DFT results

Ca2ScPaN4 (space group P2/m) | r2SCAN shifted to the HSE06 gap | refractive index at 589 nm (perpendicular to the ab plane) 2.64 | refractive index at 589 nm (along b) 2.83 | refractive index at 589 nm (along a) 2.86
Ba$_3$Np$_2$VO$_9$ (space group P$\bar{3}$m1) | DFT-HSE06 | calculated band gap 0.84 eV
cesium titanium trichloride (space group C2/m) | r2SCAN+U+rVV10 shifted to the HSE06 gap | calculated onset above band gap 0.39 eV | onset of direct absorption at 10 per μm 3.13 eV | direct absorption at 589 nm 0.00 per μm | efficiency of an ideal solar cell 0.5 μm thick by direct absorption 4.6 %
K$_2$ZrW$_3$O$_{12}$ (space group R$\bar{3}$m) | DFT-HSE06 | calculated band gap 4.03 eV
ordered ZnGe$_{0.5}$Si$_{0.5}$As$_2$ (space group I$\bar{4}$) | r2SCAN shifted to the HSE06 gap | calculated onset above band gap 0.22 eV | onset of direct absorption at 10 per μm 2.38 eV | direct absorption at 589 nm 4.2 per μm | efficiency of an ideal solar cell 0.5 μm thick by direct absorption 25.2 %
ScMgGe (space group P$\bar{6}$2m) | DFT-r2SCAN | absorption of a small sphere in water (400 to 700 nm) 9.6 μm²/μm³ | absorption of a small sphere in water (700 to 1350 nm) 4.7 μm²/μm³
TiPdAu$_2$ (space group Pmmn) | DFT-r2SCAN | nearest neighbours (Au–Au) 2.73 Å | nearest neighbours (Ti–Pd) 2.74 Å
ScAuZn (space group P$\bar{6}$2m) | DFT-r2SCAN | absorption of a small sphere in water (400 to 700 nm) 19 μm²/μm³ | absorption of a small sphere in water (700 to 1350 nm) 5.4 μm²/μm³
La$_4$RhZn (space group F$\bar{4}$3m) | DFT-r2SCAN | unscreened plasma energy of free electrons 1.37 eV | lowest plasmon 10.44 eV | plasmonic quality −ε1/ε2 at 633 nm 0.63 | sunlight absorbed by an opaque piece 34 % | daylight through a 10 nm film 25 % | mean interband ε2 from 800 to 2500 nm 61
Ti$_2$Ru$_5$SiB$_2$ (space group P4/mbm) | DFT-r2SCAN | states at the Fermi level per eV per atom of its element (Ti 3d) 0.45 | states at the Fermi level per eV per atom of its element (Ru 4d) 0.54 | states at the Fermi level per eV per atom of its element (Si 3p) 0.11 | states at the Fermi level per eV per atom of its element (B 2p) 0.078
LaAuIn$_2$ (space group I4/mmm) | DFT-r2SCAN | width of hyperbolic range 0.00 eV | mean interband ε2 from 800 to 2500 nm 60
Cs2Pu3O8(SeO3)2 (space group P-1) | r2SCAN+U | energy above hull 39 meV/atom | density 5.65 g/cm³
CaAlB$_{14}$ (space group Imma) | DFT-r2SCAN | reflectance (450 nm) 26 % | reflectance (550 nm) 22 % | reflectance (633 nm) 20 % | reflectance (650 nm) 20 %
Ca$_3$Ni$_2$Pd$_6$Pt (space group R$\bar{3}$m) | DFT-r2SCAN | magnetic moment 0.00 μB/atom
HfTa$_4$Ir$_5$ (space group P4/mmm) | DFT-r2SCAN | absorption of a small sphere in water (400 to 700 nm) 8.6 μm²/μm³ | absorption of a small sphere in water (700 to 1350 nm) 8.8 μm²/μm³
La$_5$AuIn$_4$ (space group P4/mmm) | DFT-r2SCAN | net spin moment (with spin-orbit coupling) 0.27 μB per formula unit